With DFT (PBEsol), we obtain for CuAgPO3 [Pc, monoclinic] a Debye temperature Θ_D from the average sound velocity of 269.3 K.
Calculations on K2H2Te [C2/c, monoclinic] with r2SCAN meta-GGA yield a Debye temperature Θ_D from the average sound velocity of 147.2 K.
Calculations on WCu3 [Immm, orthorhombic] with r2SCAN meta-GGA yield a Debye temperature Θ_D from the average sound velocity of 277.7 K.
With DFT (PBEsol), we obtain for Ir2Pb5 [C2/c, monoclinic] a Debye temperature Θ_D from the average sound velocity of 150.8 K.
Calculations on Rb2SrF2I2 [I4/mmm, tetragonal] (on the lattice of Rb2CaF2I2) with DFT (PBEsol) yield a Debye temperature Θ_D from the average sound velocity of 204.8 K.
With PET-OMat-S (machine-learned potential), we obtain for LiVPO [Pmma] (remark: doubtful: it relaxed to a cell whose proportions differ from the given one's by over 8%) a Debye temperature Θ_D from the average sound velocity of 384.4 K.
Calculations on CsBe4As3 [P4/mmm, tetragonal] with DFT (PBEsol) yield a Debye temperature Θ_D from the average sound velocity of 357.4 K.
With DFT (PBEsol), we obtain for TaOF2 [P4/mmm, tetragonal] a Debye temperature Θ_D from the average sound velocity of 379.3 K.